r²SCAN predicts that Au3Rh2Y3 [P-62m] has a total magnetic moment per atom of 0.00 Bohr magnetons per atom. GGA-PBEsol predicts that Ni3InGa2 [P6/mmm] has a total magnetic moment per atom of 0.00 Bohr magnetons per atom.